| Formula | Symmetry | Case | Functional | Remark | Result |
|---|---|---|---|---|---|
| amorphous In-Ga-Zn oxide (In:Ga:Zn = 3:2:1) | - | In atom (bonded to 4 O; to 5 O without the defect; 3.27 Å from the defect) at an O vacancy holding two H (charge +2; as one H on metal and a hydroxyl; the missing O was bonded to 2 In and 1 Ga; nearest metals In at 2.0 Å, In at 2.1 Å, Ga at 2.8 Å, Ga at 3.0 Å and Ga at 3.4 Å) | r2SCAN | such values missed their lab check, which had only other elements; a learned potential made the glass | QCC C_Q for In-115 -297 MHz; EFG asymmetry parameter η 0.36 |
| surface reaction SiH2Cl2(ad) → SiHCl2(ad) + H(ad) on the Si termination of C54-TiSi2(111) in the presence of 15.4 preadsorbed F atoms per nm² | - | supercell area of 1.36 nm² | harmonic transition-state theory on r²SCAN+rVV10//rev-vdW-DF2 | the same calculation in rev-vdW-DF2 missed its lab check on clean surfaces' barriers; the layer has a lower arrangement that the search missed; the surface itself rearranges; counts from the reactant's rearranged layer; may include a further rebuilding of the surface; may be too fast, as any rise to the separated fragments isn't counted | log10 γ (reaction probability per gas-phase collision with the surface, no blocking by the layer, 300 °C) -12.7 |
| the gas-phase dissociative ionization e⁻ + ScCl3(thf) → ScCl2(thf) + Cl⁺ + 2 e⁻ | - | thf: tetrahydrofuran | ωB97M-V//ωB97X-D3(BJ) | not checked against measurements | thermodynamic threshold energy at 0 K 18.20 eV |
| hexagonal cobalt | P6_3/mmc, No. 194 | self-supporting film (orientation (11-20), thickness 1.1 nm), 9-atomic-layer-thick film | r²SCAN on rescaled PBEsol geometries | a lower magnetic state may have been missed | highest atom-resolved magnetic moment 2.04 μ_B; minimum local magnetic moment (negative if antiparallel to the largest) 1.80 μ_B; sum of local magnetic moments per 18-atom cell 33.56 μ_B |
| β-Si3N4(0001) with surface densities of 6.0 nm⁻² for NH2 and 6.0 nm⁻² for NH | - | band of the antisymmetric N-H stretch of weakly hydrogen-bonded NH2 bonded to Si (7 modes per cell) at the reacting site before the step N-H* + HfI4 → N-HfI3* + HI, 1.5 nm² surface cell | rev-vdW-DF2 | not checked against measurements | infrared intensity I⊥ (per cell, field perpendicular to the surface plane) 25 km/mol |
| zinc-blende gallium(III) arsenide | - | vacancy–sulfur complex (VAs–SAs), spin state with total moment 1 μB for defect charge +1 and 0 μB for defect charge 0 | HSE06 | one charge is never the lowest (negative U); other motions may carry the capture; one vibration describes it poorly; from an extrapolated curve; such barriers missed their lab check, and real ones can be far lower | nonradiative electron capture barrier in the Marcus approximation, charge state +1 before capture 0.21 eV |
| gaseous ScCl2(NHtBu) | - | name: (tert-butylamido)dichloroscandium | ωB97M-V without VV10//ωB97X-D3(BJ) | - | permanent dipole moment (PDM) 3.50 D |
| Al(N(CH3)2)2 adsorbed on Al/Cu-terminated η2-CuAl(001) (axes b < c < a) | - | - | optB88-vdW//rev-vdW-DF2 | the same calculation in rev-vdW-DF2 missed its lab check | energy of formation from Al(s), CH4(g), NH3(g) and H2(g) 0.58 eV |
| Os | P63/mmc | Ga migration by the vacancy mechanism, on Os's site, paired with a vacancy of Os | r2SCAN | not checked against measurements | in-plane migration barrier, (001) plane 3.08 eV; upper bound on the migration barrier for three-dimensional diffusion 3.16 eV; E_saddle,max (solute hops) − E_min (solute–vacancy pair) 0.58 eV; solute–vacancy binding energy (positive = attractive) 0.56 eV |
| B1 magnesia | - | vacancy–scandium complex (VO–ScMg), charge-state-specific ground-state geometry | r2SCAN | the pair may not be bound; not checked against measurements | ε(+2/+1) − Ev 2.48 eV; pressure coefficient of the (+2/+1) transition level relative to the valence band maximum -15 meV/GPa; pressure dependence of the (+2/+1) level depth below EC, d(EC − ET)/dP 76 meV/GPa |
| amorphous indium zinc oxide with an atomic In:Zn ratio of 1:5 | - | O atom (bonded to 4 Zn; 3.53 Å from the defect) at an O vacancy (charge +2; the missing O was bonded to 4 Zn; nearest metals Zn at 1.9 Å, Zn at 2.2 Å, Zn at 2.5 Å, Zn at 2.5 Å and Zn at 3.3 Å) | r2SCAN | such values missed their lab check; a learned potential made the glass | ¹⁷O C_Q -2.01 MHz; EFG asymmetry parameter η 0.79 |
| clean GaSb(110) surface | - | reaction Ga(C2H5)3(g) → Ga(C2H5)2* + C2H5* (dissociative adsorption; Ga(C2H5)2 goes to the Sb atom and C2H5 to the Ga atom) at two bonded surface atoms (bare Ga and bare Sb), 1.58 nm² supercell | ωB97M-V//r²SCAN+rVV10 | not checked against measurements | adsorption energy before reaction, E(adsorbed) − E(separated) -1.21 eV; energy of reaction, from isolated reactants to product -1.58 eV |